Calculated properties

InSc₃O₆ [No. 148]
functional: PBEsol
static dielectric constant: 16.3